Task: estimate the r2SCAN+rVV10 result for a polar o-phase (Pca21) HfO₂ (110) film with 10 layers of metal ions and vacuum on both sides (polar axis c, bare) (remark: not checked against measurements).
Answer: mean cation–anion bond length in cation layer 1 (numbered from the surface, average of the two faces) 2.061 angstrom, mean cation–anion bond length in cation layer 2 (numbered from the surface, average of the two faces) 2.126 angstrom, mean cation–anion bond length in cation layer 3 (numbered from the surface, average of the two faces) 2.126 angstrom, mean cation–anion bond length in cation layer 4 (numbered from the surface, average of the two faces) 2.131 angstrom and mean cation–anion bond length in cation layer 5 (numbered from the surface, average of the two faces) 2.130 angstrom

Q: What does r2SCAN+rVV10 give for a free-standing (110) film of 8 cation layers cut from tetragonal (P42/nmc) ZrO2 (indexed on a 3.6 × 3.6 × 5.2 Å cell, in-plane lattice relaxed, with areas as cut, bare) (remark: not checked against measurements)?
A: The mean cation–anion bond length in cation layer 1 (numbered from the surface, average of the two faces) is 2.064 angstrom, the mean cation–anion bond length in cation layer 2 (numbered from the surface, average of the two faces) is 2.142 angstrom, the mean cation–anion bond length in cation layer 3 (numbered from the surface, average of the two faces) is 2.164 angstrom and the mean cation–anion bond length in cation layer 4 (numbered from the surface, average of the two faces) is 2.161 angstrom.